DFT results

| crystal | symmetry | method | result |
|---|---|---|---|
| La4RhSn2 | P21/m | r2SCAN | EFG tensor eigenvalue V_zz for Rh 23.4 ×10²¹ V/m²; EFG asymmetry (Rh) 0.43 |
| Li4Al3Ge3O12Br | P-43n, No. 218 | r2SCAN | EFG tensor eigenvalue V_zz for O 8.78 ×10²¹ V/m²; EFG asymmetry (O) 0.50; magnitude of e²qQ/h at the O site 5.43 MHz; highest NQR transition frequency for O 1.56 MHz; EFG tensor eigenvalue V_zz for Br 0.00 ×10²¹ V/m² |
| In(NO3)3·5H2O | C2/c | r²SCAN+rVV10 | EFG tensor eigenvalue V_zz for In 3.76 ×10²¹ V/m²; EFG asymmetry (In) 0.91; magnitude of e²qQ/h at the In site 70.1 MHz; highest NQR transition frequency for In 10.9 MHz |
| ordered CdSe0.5S0.5 | P3m1, No. 156 | r²SCAN+rVV10 | EFG tensor eigenvalue V_zz for Se 2.63 ×10²¹ V/m²; EFG asymmetry (Se) 0.00; EFG tensor eigenvalue V_zz for S -0.90 ×10²¹ V/m²; EFG asymmetry (S) 0.00; magnitude of e²qQ/h at the S site 1.51 MHz; highest NQR transition frequency for S 0.757 MHz |